At the r2SCAN meta-GGA level, InMg3Sr4 (#123) shows a volume of 36.0 Å³/atom.
At the r2SCAN meta-GGA level, SrRh6SiBi3 (#187) shows a volume of 18.5 Å³/atom.
According to r²SCAN+rVV10, Pu2GaCs3Br9 (#164) has a volume of 39.5 Å³/atom.
At the r2SCAN meta-GGA level, BiBaTeO6 (#149) shows a volume of 17.1 Å³/atom.
According to r2SCAN meta-GGA, TiMgCu2S4 (#121) has a volume of 19.6 Å³/atom.
At the r2SCAN meta-GGA level, Sc3Mg2Pd2 (C2/m) shows a volume of 20.7 Å³/atom.
At the r²SCAN+rVV10 level, C13H8Br2ClNO (#2) shows a volume of 11.9 Å³/atom.
According to r2SCAN meta-GGA, CuCa2Sr (#123) has a volume of 34.3 Å³/atom.